compound & system & method & remark & result \\
\hline
one Pb atom on free-standing graphene with a divacancy & at the transition state for passing through & r2SCAN+rVV10 & the highest hop lies on one face, not in the crossing & absolute out-of-plane displacement from the sheet mid-plane 1.90 Å; electrons lost by Pb according to Bader charge analysis 0.96 e; Hirshfeld magnetic moment of Pb 0.00 Bohr magnetons; total spin moment M_tot 0 Bohr magnetons; shortest Pb-C distance 2.48 Å; sheet deformation energy 0.99 eV \\
lone N atom on a substrate-free pristine SiO2 bilayer with a hexagonal lattice & TS geometry for crossing the membrane & r2SCAN+rVV10 & - & distance from the centre plane of the sheet 2.26 Å; atoms-in-molecules (Bader) charge of the nitrogen atom -0.06 e; magnetic moment in the PAW sphere of N 2.04 μB; smallest separation between the guest nitrogen and any oxygen atom of the host sheet 2.66 Å; smallest separation between the guest nitrogen and any silicon atom of the host sheet 3.11 Å; maximum atomic displacement in the sheet 0.07 Å \\
one Li atom on free-standing graphene with a divacancy whose 4 rim atoms each carry one H & at the transition state for passing through & r2SCAN+rVV10 & - & absolute out-of-plane displacement from the sheet mid-plane 0.00 Å; electrons lost by Li according to Bader charge analysis 0.88 e; shortest Li-H distance 1.73 Å; shortest Li-C distance 2.12 Å; sheet deformation energy 0.71 eV \\
one Cs atom on free-standing monolayer h-BN with a divacancy & where it lands & r2SCAN+rVV10 & this method missed its lab check & absolute out-of-plane displacement from the sheet mid-plane 2.57 Å \\
one Li atom on free-standing pristine monolayer 1H-WS2 & at the transition state for passing through & r2SCAN+rVV10 & - & absolute out-of-plane displacement from the sheet mid-plane 0.00 Å; electrons lost by Li according to Bader charge analysis 0.79 e; Hirshfeld magnetic moment of Li 0.03 Bohr magnetons; total spin moment M_tot 1 Bohr magnetons; shortest Li-W distance 2.16 Å; shortest Li-S distance 2.32 Å \\
Sc (single atom) / free-standing pristine 1L 1T-TiS2 & at the highest point of the minimum-energy path through the sheet & r2SCAN+rVV10 & - & absolute out-of-plane displacement from the sheet mid-plane 0.00 Å; electrons lost by Sc according to Bader charge analysis 1.62 e; shortest Sc-S distance 2.47 Å; shortest Sc-Ti distance 2.62 Å; sheet deformation energy 4.56 eV \\
one Ir atom on free-standing pristine monolayer h-BN, at 6% biaxial tension & where it lands & r2SCAN+rVV10 & this method missed its lab check & absolute out-of-plane displacement from the sheet mid-plane 1.88 Å \\
one manganese atom on an unsupported, defect-free monolayer of 1H-MoTe2 & at the highest point of the minimum-energy path through the sheet & r2SCAN+rVV10 & - & absolute out-of-plane displacement from the sheet mid-plane 2.42 Å; electrons lost by Mn according to Bader charge analysis 0.69 e; Hirshfeld magnetic moment of Mn 3.88 Bohr magnetons; total spin moment M_tot 5 Bohr magnetons; shortest Mn-Te distance 2.41 Å; shortest Mn-Mo distance 2.89 Å \\
single antimony adatom on suspended monolayer GaS without defects & adsorbed state, relaxed & r2SCAN+rVV10 & this method missed its lab check & absolute out-of-plane displacement from the sheet mid-plane 5.51 Å \\
single tantalum adatom on suspended monolayer InSe without defects & adsorbed state, relaxed & r2SCAN+rVV10 & this method missed its lab check; the atom pulls one of the sheet's from its place & absolute out-of-plane displacement from the sheet mid-plane 2.90 Å \\
single Cs atom on free-standing monolayer 1H-TaS2 with a single Ta vacancy & adsorbed state, relaxed & rev-vdW-DF2 & the same calculation in r2SCAN+rVV10 missed its lab check & absolute out-of-plane displacement from the sheet mid-plane 4.27 Å \\
single Mg atom on freestanding graphene with a V3 defect & adsorbed state, relaxed & r2SCAN+rVV10 & this method missed its lab check & absolute out-of-plane displacement from the sheet mid-plane 0.93 Å \\
one Na atom on free-standing pristine monolayer GaSe & where it lands & r2SCAN+rVV10 & this method missed its lab check & absolute out-of-plane displacement from the sheet mid-plane 4.38 Å \\
one Cu atom on free-standing graphene with a single C vacancy whose 3 rim atoms are replaced by N & at the transition state for passing through & r2SCAN+rVV10 & - & absolute out-of-plane displacement from the sheet mid-plane 0.02 Å; electrons lost by Cu according to Bader charge analysis 0.76 e; Hirshfeld magnetic moment of Cu 0.00 Bohr magnetons; total spin moment M_tot 0 Bohr magnetons; shortest Cu-N distance 1.72 Å; sheet deformation energy 1.42 eV \\
single molybdenum atom on free-standing graphene with a V6 hexavacancy (one ring) & adsorbed state, relaxed & r2SCAN+rVV10 & this method missed its lab check & absolute out-of-plane displacement from the sheet mid-plane 0.00 Å \\
one tungsten atom on an unsupported 1H-MoS2 monolayer with two neighbouring columns of sulfur removed & adsorbed state, relaxed & r2SCAN+rVV10 & this method missed its lab check & absolute out-of-plane displacement from the sheet mid-plane 1.39 Å \\
single Bi atom on freestanding 1H-phase WS2 monolayer with two S vacancies on opposite faces at nearest sites & adsorbed state, relaxed & r2SCAN+rVV10 & this method missed its lab check & absolute out-of-plane displacement from the sheet mid-plane 2.34 Å \\
one Zr atom on free-standing monolayer 1H-MoS2 with a 21.8° tilt boundary of pentagons and heptagons, with S-S bonds & at its deepest site & r2SCAN+rVV10 & - & absolute out-of-plane displacement from the sheet mid-plane 0.00 Å; electrons lost by Zr according to Bader charge analysis 1.71 e; shortest Zr-S distance 2.51 Å; shortest Zr-Mo distance 2.71 Å \\
single magnesium adatom on suspended monolayer GaSe without defects & at the highest point of the minimum-energy path through the sheet & r2SCAN+rVV10 & - & absolute out-of-plane displacement from the sheet mid-plane 0.08 Å; electrons lost by Mg according to Bader charge analysis 1.44 e; Hirshfeld magnetic moment of Mg 0.00 Bohr magnetons; total spin moment M_tot 0 Bohr magnetons; shortest Mg-Ga distance 2.51 Å; shortest Mg-Se distance 2.66 Å \\
lone Ca atom on substrate-free pristine single-layer graphene & at the highest point of the minimum-energy path through the sheet & r2SCAN+rVV10 & - & absolute out-of-plane displacement from the sheet mid-plane 0.06 Å; electrons lost by Ca according to Bader charge analysis 1.37 e; Hirshfeld magnetic moment of Ca 0.00 Bohr magnetons; total spin moment M_tot 0 Bohr magnetons; shortest Ca-C distance 2.14 Å; sheet deformation energy 14.64 eV \\
one He atom on free-standing monolayer 1H-MoS2 with one Mo vacancy & in its well within the opening & r2SCAN+rVV10 & - & distance from the centre plane of the sheet 0.00 Å; distance to the centre of the defect measured parallel to the sheet 0.00 Å; atoms-in-molecules (Bader) charge of the helium atom -0.07 e; smallest separation between the guest helium and any sulfur atom of the host sheet 2.54 Å; pore expansion ⟨Δr∥⟩ (mean in-plane displacement of the nearest atoms, positive away from the guest) 0.05 Å; maximum atomic displacement in the sheet 0.08 Å \\
single silver adatom on suspended monolayer InSe without defects & adsorbed state, relaxed & r2SCAN+rVV10 & this method missed its lab check & absolute out-of-plane displacement from the sheet mid-plane 4.27 Å \\
one iron atom on an unsupported, defect-free monolayer of 1H-MoTe2 & adsorbed state, relaxed & r2SCAN+rVV10 & this method missed its lab check & absolute out-of-plane displacement from the sheet mid-plane 3.29 Å \\
Ir adatom on a free-standing 1T-HfSe2 monolayer with a nearest-neighbour Se divacancy across the layer, one vacancy in the top and one in the bottom face & at the highest point of the minimum-energy path through the sheet & r2SCAN+rVV10 & - & absolute out-of-plane displacement from the sheet mid-plane 0.25 Å; electrons lost by Ir according to Bader charge analysis -1.23 e; shortest Ir-Hf distance 2.45 Å; sheet deformation energy 0.68 eV \\